Calculations on Ba4LaRu3O12 (space group C2/m) with r²SCAN yield a first moment of the normalized barium partial phonon density of states of 86 cm-1, a first moment of the normalized lanthanum partial phonon density of states of 151 cm-1, a first moment of the normalized ruthenium partial phonon density of states of 258 cm-1 and a first moment of the normalized oxygen partial phonon density of states of 368 cm-1.
Calculations on BaCa3Te4 (space group P6_3/mmc, No. 194) with r2SCAN+rVV10 yield a first moment of the normalized barium partial phonon density of states of 88 cm-1, a first moment of the normalized calcium partial phonon density of states of 156 cm-1 and a first moment of the normalized tellurium partial phonon density of states of 90 cm-1.
Calculations on Rb3K2AuBi2 (space group R-3m, No. 166) with r2SCAN+rVV10 yield a first moment of the normalized rubidium partial phonon density of states of 59 cm-1, a first moment of the normalized potassium partial phonon density of states of 104 cm-1, a first moment of the normalized gold partial phonon density of states of 63 cm-1 and a first moment of the normalized bismuth partial phonon density of states of 61 cm-1.
With r²SCAN, we obtain for Ba3Ga2Al3 (space group P63/mmc) a first moment of the normalized barium partial phonon density of states of 74 cm-1, a first moment of the normalized gallium partial phonon density of states of 118 cm-1 and a first moment of the normalized aluminum partial phonon density of states of 203 cm-1.
With r2SCAN+rVV10, we obtain for LaY2In3Te6 (space group C2/m, No. 12) a first moment of the normalized lanthanum partial phonon density of states of 101 cm-1, a first moment of the normalized yttrium partial phonon density of states of 127 cm-1, a first moment of the normalized indium partial phonon density of states of 56 cm-1 and a first moment of the normalized tellurium partial phonon density of states of 89 cm-1.
Calculations on CaMg2N2 (space group P-3m1, No. 164) with r²SCAN yield a first moment of the normalized calcium partial phonon density of states of 211 cm-1, a first moment of the normalized magnesium partial phonon density of states of 339 cm-1 and a first moment of the normalized nitrogen partial phonon density of states of 432 cm-1.
With r2SCAN+rVV10, we obtain for BaZn2Sb2 (space group Pnma, No. 62) a first moment of the normalized barium partial phonon density of states of 73 cm-1, a first moment of the normalized zinc partial phonon density of states of 128 cm-1 and a first moment of the normalized antimony partial phonon density of states of 112 cm-1.
Calculations on Al2S3 (space group Cc, No. 9) with r²SCAN yield a first moment of the normalized aluminum partial phonon density of states of 326 cm-1 and a first moment of the normalized sulfur partial phonon density of states of 258 cm-1.
With r2SCAN+rVV10, we obtain for CsYHgSe3 (space group Cmcm) a first moment of the normalized cesium partial phonon density of states of 56 cm-1, a first moment of the normalized yttrium partial phonon density of states of 128 cm-1, a first moment of the normalized mercury partial phonon density of states of 68 cm-1 and a first moment of the normalized selenium partial phonon density of states of 132 cm-1.
With r²SCAN, we obtain for MgZnS2 (space group Pna2_1, No. 33) a first moment of the normalized magnesium partial phonon density of states of 261 cm-1, a first moment of the normalized zinc partial phonon density of states of 146 cm-1 and a first moment of the normalized sulfur partial phonon density of states of 256 cm-1.
With r2SCAN+rVV10, we obtain for 2H-NbSe2 (space group P6_3/mmc, No. 194) a first moment of the normalized niobium partial phonon density of states of 196 cm-1 and a first moment of the normalized selenium partial phonon density of states of 167 cm-1.
With r²SCAN, we obtain for LaZnAsO (space group R-3m, No. 166) a first moment of the normalized lanthanum partial phonon density of states of 130 cm-1, a first moment of the normalized zinc partial phonon density of states of 138 cm-1, a first moment of the normalized arsenic partial phonon density of states of 165 cm-1 and a first moment of the normalized oxygen partial phonon density of states of 329 cm-1.